Simulation summary

r2SCAN meta-GGA gives a Ga atom (with a share of the trapped electrons; neighbours O at 1.86, 1.91 and 1.91 Å; nearest metal Zn at 2.49 Å; 1.87 Å from the defect) at an O vacancy (charge 0; the missing O was bonded to 1 Ga and 2 Zn; nearest metals Zn at 1.7 Å, Ga at 1.9 Å, Zn at 2.5 Å, Zn at 3.3 Å and Ga at 3.8 Å) in InGaZnO₄ (amorphous, low density, 5.53 g/cm³) (remark: not checked against measurements; a learned potential made the glass; it may ionize in a larger cell; with the core hole its sign may differ) a Ga 1s XPS binding energy shift (initial-state approximation) referenced to the mean of all Ga sites in the defect-free film of -0.61 eV and a ΔE_B(Ga 1s, initial state) with respect to the same site in the defect-free cell of 0.06 eV.
r2SCAN meta-GGA predicts that a Ga atom (bonded to 5 O; 1.92 Å from the defect) at an O vacancy (charge +2; the missing O was bonded to 3 Ga; nearest metals Ga at 1.9 Å, Ga at 2.1 Å, Ga at 2.3 Å, Ga at 3.0 Å and Ga at 3.1 Å) in a-Ga₂O₃ (remark: not checked against measurements; a learned potential made the glass; includes a lasting rearrangement of the glass; without the cell's charged background, about 0.2 eV higher per unit of positive charge; with the core hole its sign may differ) has a Ga 1s XPS binding energy shift (initial-state approximation) referenced to the mean of all Ga sites in the defect-free film of 0.34 eV and a ΔE_B(Ga 1s, initial state) with respect to the same site in the defect-free cell of -0.14 eV.